Calculated properties

Q: What does HSE06 give for V_O defect in the interface region of GeO2 on Ge(111) (0.6 Å into the amorphous GeO2 from interface 1, at a site bonded to 2 Ge) (remark: one site in one model; one charge is only metastable; this method missed its lab check; includes rebonding)?
A: The vertical CTL (+1 → 0) referenced to the Ge VBM is 0.41 eV, the relaxation energy after the vertical transition from charge +1 to 0 is 1.70 eV and the mass-weighted structural difference between the equilibrium geometries in charge states +1 and 0 is 23.8 amu^½ Å.

Task: estimate the HSE06 result for a germanium vacancy (V_Ge) in the vicinity of the Ge(001)-SiO2 interface (7.7 Å into the Ge from interface 1, at a site bonded to 4 Ge) (remark: one site in one model; one charge is only metastable; not converged with the cell's size; this method missed its lab check).
Answer: vertical CTL (-3 → -4) referenced to the Ge VBM 1.10 eV, relaxation energy after the vertical transition from charge -3 to -4 0.15 eV, vertical CTL (-4 → -3) referenced to the Ge VBM 0.88 eV, relaxation energy after the vertical transition from charge -4 to -3 0.07 eV and mass-weighted structural difference between the equilibrium geometries in charge states -3 and -4 2.5 amu^½ Å